Simulation summary

C-type yttria, Si interstitial (Si$_\text{i}$)
functional: r2SCAN with HSE06 band edges
remark: a lower state may be missing
most positive thermodynamically stable charge state: 4 e
minimum stable charge q$_{min}$: -2 e

zinc-blende InAs (space group F-43m), Pb on In's site
functional: DD-RSH-CAM
remark: this method missed its lab check
most positive thermodynamically stable charge state: 1 e
minimum stable charge q$_{min}$: 0.00 e

ZB gallium arsenide, H dopant on an As site (HAs)
functional: HSE06
most positive thermodynamically stable charge state: 2 e

hexagonal lanthana (space group No. 164), Er dopant on a La site (ErLa)
functional: HSE06
remark: the carriers may be the host's own; a charge may not be stable; a further charge may be stable
most positive thermodynamically stable charge state: 2 e